DFT results

Y2C(0001) [R-3m]/PbSe(111) [Fm-3m], coincidence cell 4 by r²SCAN+rVV10 → minimum distance across the interface d_min 2.78 Å, potential step due to the interface dipole 0.454 eV